Calculated properties

RPBE gives Si-doped Σ5 (001) twist grain boundary in bcc Mo (0.99 nm² per solute atom) (remark: only its sign in r2SCAN was checked against measurements) a Rice-Wang change in work of separation per solute atom, solute left in its as-cleaved position (negative if embrittling) of -0.31 eV.
r2SCAN gives the Σ5 (310)[001] symmetric tilt CSL boundary in L1₂ Al₃Sc with Al substituted by Mn (1.06 nm² per solute atom) (remark: not checked against measurements) an effect of solute on work of separation, per solute atom, Rice-Wang (positive = cohesion-enhancing, negative = embrittling), ground-state solute site on either fracture surface of 0.73 eV, a change in the Griffith work of interfacial separation due to the solute (most stable site on either fracture surface) of 0.11 J/m² and a free-surface segregation energy ΔE_seg^FS in Al₃Sc, relative to the solute on a substitutional bulk site, for the most stable site on either fracture surface (negative = segregation favored) of -0.39 eV.
r2SCAN gives sulfur on Mo sites in the tetragonal MoSi₂(110) / N-terminated TiN(111) coincidence interface (0.71 nm² of interface per solute atom, surface cell ratio 4:9, relative rotation 0.1°, residual TiN strain 0.9% / 0.6%) (remark: this method missed its lab check; an idealized interface, with no sites tried inside the TiN; the fracture surfaces are metastable; a lower, rearranged form isn't counted) a free-surface minus interface segregation energy per solute atom (Rice-Wang, negative = embrittling), with the solute on the MoSi₂ fracture surface of -3.13 eV and a W_sep(segregated) − W_sep(clean) per unit area, solute on the MoSi₂ fracture surface of -0.71 J/m².
RPBE predicts that S substituting for Mo at the coincidence interface of tetragonal MoSi2(110) with Si-terminated 3C-SiC(111) (0.71 nm² of interface per solute atom, surface cell ratio 4:9, relative rotation 0.1°, residual SiC strain -2% / -2.3%) (remark: the same calculation in r2SCAN missed its lab check; an idealized interface, with no sites tried inside the SiC; includes a transfer of charge that parted faces wouldn't have) has a free-surface minus interface segregation energy per solute atom (Rice-Wang, negative = embrittling), with the solute on the SiC fracture surface of -2.90 eV.
PBEsol predicts that fcc Au Σ9 (221)[1-10] symmetrical tilt grain boundary with K impurity (0.77 nm² per solute atom) (remark: only its sign in r2SCAN was checked against measurements) has an effect of solute on work of separation, per solute atom, Rice-Wang (positive = cohesion-enhancing, negative = embrittling), ground-state solute site on either fracture surface of -2.00 eV.
RPBE predicts that O segregant at the N-terminated Ru(0001)/TiN(111) coincidence interface (1.01 nm² of interface per solute atom, surface cell ratio 16:13, relative rotation 13.9°, residual TiN strain 0.3% / 0.3%) (remark: the same calculation in r2SCAN missed its lab check; an idealized interface, with no sites tried inside the TiN) has a free-surface minus interface segregation energy per solute atom (Rice-Wang, negative = embrittling), with the solute on the TiN fracture surface of -0.49 eV.
RPBE gives W substituting for Ir at the Σ3 (111)[1-10] symmetric tilt grain boundary in CsCl-type IrAl (one solute atom per 0.62 nm²) (remark: not checked against measurements; the fracture surfaces are metastable) a Rice-Wang change in work of separation per solute atom, solute left in its as-cleaved position (negative if embrittling) of 0.48 eV.
r2SCAN gives Cu substituting for Ni at the Σ9 (221)[1-10] symmetric tilt grain boundary in CsCl-type NiAl (one solute atom per 0.74 nm²) (remark: not checked against measurements; the cut leaves faces that lie above the crystal's plain ones) an effect of solute on work of separation, per solute atom, Rice-Wang (positive = cohesion-enhancing, negative = embrittling), ground-state solute site on either fracture surface of -0.39 eV, a change in the Griffith work of interfacial separation due to the solute (most stable site on either fracture surface) of -0.08 J/m² and a free-surface segregation energy ΔE_seg^FS in NiAl, relative to the solute on a substitutional bulk site, for the most stable site on either fracture surface (negative = segregation favored) of -0.74 eV.